Calculated properties

BaAu2GeSe4 (space group I222, no. 23); r2SCAN+rVV10; ratio of bulk to shear moduli (K/G) 3.28; longitudinal wave velocity 2.63 km/s; transverse elastic wave velocity v_t 1.23 km/s; Debye sound velocity v_D 1.38 km/s; Debye temperature θ_D 136 K; κ_min 0.31 W/m·K
Heusler Pd2TiIn; r2SCAN meta-GGA (remark: metallic, and in good metals electrons carry most of the heat); ratio of bulk to shear moduli (K/G) 5.27; longitudinal wave velocity 4.57 km/s; transverse elastic wave velocity v_t 1.78 km/s; Debye sound velocity v_D 2.01 km/s; Debye temperature θ_D 236 K; κ_min 0.70 W/m·K
TaW5Mo4 (space group P4/mmm); r2SCAN meta-GGA (remark: metallic, and in good metals electrons carry most of the heat); ratio of bulk to shear moduli (K/G) 2.12; longitudinal wave velocity 5.54 km/s; transverse elastic wave velocity v_t 2.98 km/s; Debye sound velocity v_D 3.33 km/s; Debye temperature θ_D 393 K; κ_min 1.0 W/m·K
Ni3OF5 (space group P1); r2SCAN+U; ratio of bulk to shear moduli (K/G) 2.84; longitudinal wave velocity 6.11 km/s; transverse elastic wave velocity v_t 2.99 km/s; Debye sound velocity v_D 3.36 km/s; Debye temperature θ_D 450 K; κ_min 1.4 W/m·K
Na5H7Se4O18 (space group P-1, no. 2); r2SCAN meta-GGA; ratio of bulk to shear moduli (K/G) 1.99; longitudinal wave velocity 4.40 km/s; transverse elastic wave velocity v_t 2.41 km/s; Debye sound velocity v_D 2.69 km/s; Debye temperature θ_D 353 K; κ_min 0.99 W/m·K
YPO (space group Pnma); r2SCAN meta-GGA (remark: metallic, and in good metals electrons carry most of the heat); ratio of bulk to shear moduli (K/G) 1.31; longitudinal wave velocity 7.20 km/s; transverse elastic wave velocity v_t 4.43 km/s; Debye sound velocity v_D 4.89 km/s; Debye temperature θ_D 596 K; κ_min 1.5 W/m·K
Pd6CuAg2 (space group C2/m); r2SCAN meta-GGA (remark: metallic, and in good metals electrons carry most of the heat); ratio of bulk to shear moduli (K/G) 3.30; longitudinal wave velocity 4.46 km/s; transverse elastic wave velocity v_t 2.07 km/s; Debye sound velocity v_D 2.33 km/s; Debye temperature θ_D 281 K; κ_min 0.78 W/m·K
C20H16Br2 (space group P-1, no. 2); r2SCAN+rVV10; ratio of bulk to shear moduli (K/G) 2.48; longitudinal wave velocity 3.19 km/s; transverse elastic wave velocity v_t 1.63 km/s; Debye sound velocity v_D 1.83 km/s; Debye temperature θ_D 251 K; κ_min 0.77 W/m·K
Nb6IrGa (space group Pm-3); r2SCAN meta-GGA (remark: metallic, and in good metals electrons carry most of the heat); ratio of bulk to shear moduli (K/G) 2.19; longitudinal wave velocity 5.73 km/s; transverse elastic wave velocity v_t 3.05 km/s; Debye sound velocity v_D 3.41 km/s; Debye temperature θ_D 394 K; κ_min 0.99 W/m·K
La4BiTe2Se (space group P2/m, no. 10); r2SCAN+rVV10 (remark: metallic, and in good metals electrons carry most of the heat); ratio of bulk to shear moduli (K/G) 1.96; longitudinal wave velocity 3.86 km/s; transverse elastic wave velocity v_t 2.13 km/s; Debye sound velocity v_D 2.37 km/s; Debye temperature θ_D 220 K; κ_min 0.44 W/m·K
Mg-Au-Bi compound Mg4Au5Bi (space group P4/mmm, no. 123); r2SCAN meta-GGA (remark: metallic, and in good metals electrons carry most of the heat); ratio of bulk to shear moduli (K/G) 4.06; longitudinal wave velocity 3.18 km/s; transverse elastic wave velocity v_t 1.37 km/s; Debye sound velocity v_D 1.55 km/s; Debye temperature θ_D 173 K; κ_min 0.46 W/m·K
CrVS4 (chromium vanadium sulfide) (space group P-6m2, no. 187); r2SCAN+rVV10; ratio of bulk to shear moduli (K/G) 1.54; longitudinal wave velocity 4.80 km/s; transverse elastic wave velocity v_t 2.83 km/s; Debye sound velocity v_D 3.14 km/s; Debye temperature θ_D 360 K; κ_min 0.87 W/m·K
Ba2Zn6Si3 (space group P-62m); r2SCAN meta-GGA (remark: metallic, and in good metals electrons carry most of the heat); ratio of bulk to shear moduli (K/G) 1.66; longitudinal wave velocity 4.38 km/s; transverse elastic wave velocity v_t 2.53 km/s; Debye sound velocity v_D 2.81 km/s; Debye temperature θ_D 305 K; κ_min 0.70 W/m·K
Hf2TeSe3 (space group P-3m1, no. 164); r2SCAN+rVV10; ratio of bulk to shear moduli (K/G) 1.39; longitudinal wave velocity 2.90 km/s; transverse elastic wave velocity v_t 1.75 km/s; Debye sound velocity v_D 1.94 km/s; Debye temperature θ_D 193 K; κ_min 0.40 W/m·K
V2O3 (space group P1); r2SCAN+U; ratio of bulk to shear moduli (K/G) 2.27; longitudinal wave velocity 7.37 km/s; transverse elastic wave velocity v_t 3.89 km/s; Debye sound velocity v_D 4.35 km/s; Debye temperature θ_D 593 K; κ_min 1.8 W/m·K [measured: V2O3 (phase not stated): Debye temperature 610 K (150 to 273 K, calorimetric); V2O3 (α-Al2O3 type (trigonal), R-3c): longitudinal speed of sound 7.517 km/s (single crystal, 273 K, Hill average, ultrasonic pulse), transverse speed of sound 4.058 km/s (single crystal, 273 K, Hill average, ultrasonic pulse)]
RbK2YV2O8 (space group P-3m1, no. 164); r2SCAN meta-GGA; ratio of bulk to shear moduli (K/G) 1.69; longitudinal wave velocity 5.15 km/s; transverse elastic wave velocity v_t 2.96 km/s; Debye sound velocity v_D 3.29 km/s; Debye temperature θ_D 383 K; κ_min 0.94 W/m·K
Co5NiGa6 (space group Cmmm); r2SCAN meta-GGA (remark: metallic, and in good metals electrons carry most of the heat); ratio of bulk to shear moduli (K/G) 2.12; longitudinal wave velocity 5.67 km/s; transverse elastic wave velocity v_t 3.05 km/s; Debye sound velocity v_D 3.41 km/s; Debye temperature θ_D 446 K; κ_min 1.3 W/m·K
BaSiF (space group R-3m); r2SCAN meta-GGA; ratio of bulk to shear moduli (K/G) 1.73; longitudinal wave velocity 4.73 km/s; transverse elastic wave velocity v_t 2.70 km/s; Debye sound velocity v_D 3.00 km/s; Debye temperature θ_D 314 K; κ_min 0.70 W/m·K
Pd3InSb8 (palladium indium antimonide) (space group R-3, no. 148); r2SCAN+rVV10 (remark: metallic, and in good metals electrons carry most of the heat); ratio of bulk to shear moduli (K/G) 2.71; longitudinal wave velocity 3.98 km/s; transverse elastic wave velocity v_t 1.98 km/s; Debye sound velocity v_D 2.22 km/s; Debye temperature θ_D 228 K; κ_min 0.53 W/m·K
CaMgAg6 (space group Pmm2); r2SCAN meta-GGA (remark: metallic, and in good metals electrons carry most of the heat); ratio of bulk to shear moduli (K/G) 3.06; longitudinal wave velocity 3.60 km/s; transverse elastic wave velocity v_t 1.72 km/s; Debye sound velocity v_D 1.93 km/s; Debye temperature θ_D 216 K; κ_min 0.55 W/m·K
Ru-Ir-Ga compound Ru2IrGa4 (space group I4/mmm, no. 139); r2SCAN meta-GGA (remark: metallic, and in good metals electrons carry most of the heat); ratio of bulk to shear moduli (K/G) 1.98; longitudinal wave velocity 5.53 km/s; transverse elastic wave velocity v_t 3.03 km/s; Debye sound velocity v_D 3.38 km/s; Debye temperature θ_D 409 K; κ_min 1.1 W/m·K
Ni8RuS8 (space group Fm-3m); r2SCAN meta-GGA (remark: metallic, and in good metals electrons carry most of the heat); ratio of bulk to shear moduli (K/G) 2.15; longitudinal wave velocity 6.32 km/s; transverse elastic wave velocity v_t 3.39 km/s; Debye sound velocity v_D 3.78 km/s; Debye temperature θ_D 462 K; κ_min 1.2 W/m·K
Nd2CoGe2 (neodymium cobalt germanide) (space group C2/m, no. 12); r2SCAN meta-GGA (remark: metallic, and in good metals electrons carry most of the heat); ratio of bulk to shear moduli (K/G) 1.46; longitudinal wave velocity 4.24 km/s; transverse elastic wave velocity v_t 2.54 km/s; Debye sound velocity v_D 2.81 km/s; Debye temperature θ_D 299 K; κ_min 0.66 W/m·K
CaTa4Se8 (calcium tantalum selenide) (space group R-3m, no. 166); r2SCAN meta-GGA (remark: metallic, and in good metals electrons carry most of the heat); ratio of bulk to shear moduli (K/G) 1.61; longitudinal wave velocity 3.28 km/s; transverse elastic wave velocity v_t 1.91 km/s; Debye sound velocity v_D 2.12 km/s; Debye temperature θ_D 219 K; κ_min 0.48 W/m·K
PCl3 (space group Pnma, no. 62); r2SCAN+rVV10; ratio of bulk to shear moduli (K/G) 1.93; longitudinal wave velocity 2.71 km/s; transverse elastic wave velocity v_t 1.50 km/s; Debye sound velocity v_D 1.67 km/s; Debye temperature θ_D 165 K; κ_min 0.35 W/m·K
Ca2VO3 (space group Immm); r2SCAN+U; ratio of bulk to shear moduli (K/G) 1.50; longitudinal wave velocity 7.94 km/s; transverse elastic wave velocity v_t 4.72 km/s; Debye sound velocity v_D 5.22 km/s; Debye temperature θ_D 673 K; κ_min 1.8 W/m·K
PbZrO3 (space group P21/c); r2SCAN meta-GGA; ratio of bulk to shear moduli (K/G) 2.23; longitudinal wave velocity 4.38 km/s; transverse elastic wave velocity v_t 2.32 km/s; Debye sound velocity v_D 2.59 km/s; Debye temperature θ_D 313 K; κ_min 0.82 W/m·K
Ba-Mg-Ir-Ga compound Ba2MgIr2Ga (space group Ibam, no. 72); r2SCAN meta-GGA (remark: metallic, and in good metals electrons carry most of the heat); ratio of bulk to shear moduli (K/G) 2.10; longitudinal wave velocity 2.73 km/s; transverse elastic wave velocity v_t 1.47 km/s; Debye sound velocity v_D 1.64 km/s; Debye temperature θ_D 167 K; κ_min 0.37 W/m·K
Sc-Ru-Rh compound Sc5RuRh4 (space group P4/mmm, no. 123); r2SCAN meta-GGA (remark: metallic, and in good metals electrons carry most of the heat); ratio of bulk to shear moduli (K/G) 2.26; longitudinal wave velocity 5.69 km/s; transverse elastic wave velocity v_t 3.00 km/s; Debye sound velocity v_D 3.35 km/s; Debye temperature θ_D 393 K; κ_min 1.0 W/m·K
Zr5Si3P (space group P63/mcm); r2SCAN meta-GGA (remark: metallic, and in good metals electrons carry most of the heat); ratio of bulk to shear moduli (K/G) 1.47; longitudinal wave velocity 6.75 km/s; transverse elastic wave velocity v_t 4.03 km/s; Debye sound velocity v_D 4.46 km/s; Debye temperature θ_D 504 K; κ_min 1.2 W/m·K
K6Fe2O5 (space group Cm); r2SCAN+U; ratio of bulk to shear moduli (K/G) 3.26; longitudinal wave velocity 4.25 km/s; transverse elastic wave velocity v_t 1.98 km/s; Debye sound velocity v_D 2.23 km/s; Debye temperature θ_D 245 K; κ_min 0.62 W/m·K
YCr4C4 (yttrium chromium carbide) (space group I4/m, no. 87); r2SCAN meta-GGA (remark: metallic, and in good metals electrons carry most of the heat); ratio of bulk to shear moduli (K/G) 1.85; longitudinal wave velocity 7.64 km/s; transverse elastic wave velocity v_t 4.28 km/s; Debye sound velocity v_D 4.77 km/s; Debye temperature θ_D 642 K; κ_min 1.8 W/m·K